Calculations on an O atom (neighbours Ga at 1.94 Å (which has 5 O), In at 2.28 Å (6 O), In at 2.33 Å (5 O), Zn at 2.34 Å (5 O), In at 2.43 Å (6 O)) in InGaZnO4 with an amorphous structure (defect-free, quenched sample 6, 1 eV broadening, energy scale calibrated to ZnO's measured peak) with r2SCAN with half a core hole (remark: such values missed their lab check; a learned potential made the glass) yield an E_onset (O K-edge, σ = 0.25 Mb) of 531.65 eV, an E_centroid (O K-edge XAS, 528–548 eV) of 538.23 eV, a location of the 1st of 3 maxima in the O K-edge absorption cross-section of 533.4 eV, an energy position of oxygen K-edge XANES peak 2 of 3 of 534.9 eV and an O K-edge XANES peak position (peak 3 of 3) of 537.8 eV.

With LAK with a full core hole on r2SCAN geometries, we obtain for an O atom (neighbours Ga at 1.86 Å (which has 4 O), Zn at 1.98 Å (4 O), In at 2.19 Å (6 O), In at 2.21 Å (5 O); 3.99 Å from the defect) at an O vacancy (charge 0; the missing O was bonded to 3 In and 1 Zn; nearest metals In at 1.7 Å, In at 1.9 Å, Zn at 2.2 Å, In at 2.7 Å and In at 3.5 Å) in a-InGaZnO (In:Ga:Zn = 5:1:3) (1 eV broadening, energy scale calibrated to ZnO's measured peak) (remark: such values missed their lab check; a learned potential made the glass) an E_onset (O K-edge, σ = 0.25 Mb) of 532.44 eV, an E_centroid (O K-edge XAS, 528–548 eV) of 538.79 eV, a location of the 1st of 2 maxima in the O K-edge absorption cross-section of 534.6 eV and an energy position of oxygen K-edge XANES peak 2 of 2 of 543.7 eV.

With r2SCAN with a full core hole, we obtain for an O atom (neighbours Ga at 1.84 Å (which has 4 O), Ga at 1.88 Å (5 O), In at 2.38 Å (5 O)) in a-InGaZnO (In:Ga:Zn = 2:1:2) (defect-free, quenched sample 4, 1 eV broadening, energy scale calibrated to ZnO's measured peak) (remark: such values missed their lab check; a learned potential made the glass) an E_onset (O K-edge, σ = 0.25 Mb) of 532.35 eV, an E_centroid (O K-edge XAS, 528–548 eV) of 538.32 eV, a location of the 1st of 3 maxima in the O K-edge absorption cross-section of 533.8 eV, an energy position of oxygen K-edge XANES peak 2 of 3 of 537.8 eV and an O K-edge XANES peak position (peak 3 of 3) of 545.2 eV.

Calculations on an O atom (neighbours In at 2.12 Å (which has 6 O), In at 2.12 Å (5 O), In at 2.19 Å (5 O)) in In2O3 with an amorphous structure (defect-free, quenched sample 1, 1 eV broadening, energy scale calibrated to ZnO's measured peak) with LAK with a full core hole on r2SCAN geometries (remark: such values missed their lab check; a learned potential made the glass) yield an E_onset (O K-edge, σ = 0.25 Mb) of 531.21 eV, an E_centroid (O K-edge XAS, 528–548 eV) of 538.05 eV, a location of the 1st of 3 maxima in the O K-edge absorption cross-section of 533.2 eV, an energy position of oxygen K-edge XANES peak 2 of 3 of 537.2 eV and an O K-edge XANES peak position (peak 3 of 3) of 545.0 eV.

Calculations on an O atom (neighbours In at 2.07 Å (which has 5 O), In at 2.09 Å (5 O), Zn at 2.27 Å (5 O)) in amorphous indium-zinc oxide (1:1 In:Zn) (defect-free, quenched sample 3, 1 eV broadening, energy scale calibrated to ZnO's measured peak) with r2SCAN with a full core hole (remark: such values missed their lab check; a learned potential made the glass) yield an E_onset (O K-edge, σ = 0.25 Mb) of 530.77 eV, an E_centroid (O K-edge XAS, 528–548 eV) of 538.14 eV, a location of the 1st of 4 maxima in the O K-edge absorption cross-section of 532.2 eV, an energy position of oxygen K-edge XANES peak 2 of 4 of 535.4 eV, an O K-edge XANES peak position (peak 3 of 4) of 539.3 eV and a photon energy of the 4th of 4 absorption maxima at the oxygen K edge of 544.6 eV.

With LAK with a full core hole on r2SCAN geometries, we obtain for an O atom (neighbours Zn at 1.93 Å (which has 4 O), Zn at 2.01 Å (4 O), In at 2.17 Å (6 O), In at 2.24 Å (6 O)) in a-InGaZnO (In:Ga:Zn = 4:2:3) (defect-free, quenched sample 1, 1 eV broadening, energy scale calibrated to ZnO's measured peak) (remark: such values missed their lab check; a learned potential made the glass) an E_onset (O K-edge, σ = 0.25 Mb) of 531.90 eV, an E_centroid (O K-edge XAS, 528–548 eV) of 538.29 eV, a location of the 1st of 2 maxima in the O K-edge absorption cross-section of 534.2 eV and an energy position of oxygen K-edge XANES peak 2 of 2 of 536.4 eV.

With r2SCAN with a full core hole, we obtain for an O atom (neighbours Zn at 1.93 Å (which has 4 O), Zn at 1.94 Å (4 O), Zn at 1.97 Å (4 O), Zn at 1.97 Å (4 O); 2.82 Å from the defect) at an O vacancy (charge 0; the missing O was bonded to 1 In and 3 Zn; nearest metals Zn at 1.7 Å, In at 1.9 Å, Zn at 2.1 Å, Zn at 2.4 Å and Zn at 3.2 Å) in amorphous indium-zinc oxide (1:3 In:Zn) (1 eV broadening, energy scale calibrated to ZnO's measured peak) (remark: such values missed their lab check; a learned potential made the glass; it may ionize in a larger cell) an E_onset (O K-edge, σ = 0.25 Mb) of 532.39 eV, an E_centroid (O K-edge XAS, 528–548 eV) of 538.87 eV, a location of the 1st of 3 maxima in the O K-edge absorption cross-section of 534.5 eV, an energy position of oxygen K-edge XANES peak 2 of 3 of 536.8 eV and an O K-edge XANES peak position (peak 3 of 3) of 543.4 eV.

Calculations on an O atom (neighbours Ga at 1.82 Å (which has 4 O), Ga at 1.89 Å (4 O), Ga at 2.11 Å (5 O); 2.31 Å from the defect) at an O vacancy (charge +2; the missing O was bonded to 4 Ga; nearest metals Ga at 2.1 Å, Ga at 2.2 Å, Ga at 2.3 Å, Ga at 2.4 Å and Ga at 3.3 Å) in Ga2O3 with an amorphous structure (1 eV broadening, energy scale calibrated to ZnO's measured peak) with LAK with a full core hole on r2SCAN geometries (remark: such values missed their lab check; a learned potential made the glass) yield an E_onset (O K-edge, σ = 0.25 Mb) of 532.53 eV, an E_centroid (O K-edge XAS, 528–548 eV) of 538.42 eV, a location of the 1st of 3 maxima in the O K-edge absorption cross-section of 534.3 eV, an energy position of oxygen K-edge XANES peak 2 of 3 of 538.5 eV and an O K-edge XANES peak position (peak 3 of 3) of 545.2 eV.

Calculations on an O atom (neighbours Ga at 1.91 Å (which has 5 O), Ga at 1.94 Å (4 O), Zn at 2.04 Å (4 O), In at 2.14 Å (6 O)) in amorphous In-Ga-Zn oxide (In:Ga:Zn = 1:2:1) (defect-free, quenched sample 4, 1 eV broadening, energy scale calibrated to ZnO's measured peak) with r2SCAN with half a core hole (remark: such values missed their lab check; a learned potential made the glass) yield an E_onset (O K-edge, σ = 0.25 Mb) of 533.06 eV, an E_centroid (O K-edge XAS, 528–548 eV) of 539.19 eV, a location of the 1st of 3 maxima in the O K-edge absorption cross-section of 535.3 eV, an energy position of oxygen K-edge XANES peak 2 of 3 of 542.6 eV and an O K-edge XANES peak position (peak 3 of 3) of 546.0 eV.

With LAK with a full core hole on r2SCAN geometries, we obtain for an O atom (neighbours In at 2.13 Å (which has 6 O), In at 2.15 Å (6 O), In at 2.18 Å (5 O)) in amorphous In-Ga-Zn oxide (In:Ga:Zn = 3:1:2) (defect-free, quenched sample 2, 1 eV broadening, energy scale calibrated to ZnO's measured peak) (remark: such values missed their lab check; a learned potential made the glass) an E_onset (O K-edge, σ = 0.25 Mb) of 530.74 eV, an E_centroid (O K-edge XAS, 528–548 eV) of 537.78 eV, a location of the 1st of 3 maxima in the O K-edge absorption cross-section of 533.0 eV, an energy position of oxygen K-edge XANES peak 2 of 3 of 534.9 eV and an O K-edge XANES peak position (peak 3 of 3) of 538.9 eV.

Calculations on an O atom (neighbours In at 2.10 Å (which has 5 O), In at 2.19 Å (6 O), In at 2.27 Å (6 O), In at 2.33 Å (6 O)) in a-InGaZnO (In:Ga:Zn = 4:1:1) (defect-free, quenched sample 2, 1 eV broadening, energy scale calibrated to ZnO's measured peak) with r2SCAN with a full core hole (remark: such values missed their lab check; a learned potential made the glass) yield an E_onset (O K-edge, σ = 0.25 Mb) of 531.42 eV, an E_centroid (O K-edge XAS, 528–548 eV) of 538.15 eV, a location of the 1st of 2 maxima in the O K-edge absorption cross-section of 533.3 eV and an energy position of oxygen K-edge XANES peak 2 of 2 of 538.6 eV.

Calculations on an O atom (neighbours Ga at 1.91 Å (which has 5 O), In at 2.06 Å (5 O), In at 2.09 Å (5 O)) in a-InGaZnO (In:Ga:Zn = 2:1:1) (defect-free, quenched sample 1, 1 eV broadening, energy scale calibrated to ZnO's measured peak) with r2SCAN with a full core hole (remark: such values missed their lab check; a learned potential made the glass) yield an E_onset (O K-edge, σ = 0.25 Mb) of 531.85 eV, an E_centroid (O K-edge XAS, 528–548 eV) of 538.76 eV, a location of the 1st of 4 maxima in the O K-edge absorption cross-section of 534.3 eV, an energy position of oxygen K-edge XANES peak 2 of 4 of 537.0 eV, an O K-edge XANES peak position (peak 3 of 4) of 541.9 eV and a photon energy of the 4th of 4 absorption maxima at the oxygen K edge of 546.4 eV.